Computed values

When an O atom (bonded to 3 In and 1 Ga; 3.72 Å from the defect) at interstitial H (charge -1; as a hydroxyl; nearest metals In at 2.4 Å, Zn at 2.5 Å, Ga at 2.6 Å, Zn at 2.9 Å and In at 3.0 Å) in a-InGaZnO₄ is calculated with r2SCAN meta-GGA (remark: not checked against measurements; a learned potential made the glass; the structure isn't a minimum in HSE06; it may ionize in a larger cell; metals trap two of the electrons, and in HSE06 such forms are almost never as stable as charge +1; without the cell's charged background, about 0.2 eV higher per unit of positive charge; with the core hole its sign may differ), the initial-state O 1s binding-energy shift (relative to its element's mean in the defect-free film) is 0.15 eV and the initial-state O 1s binding-energy shift (relative to the same atom without the defect) is 0.10 eV.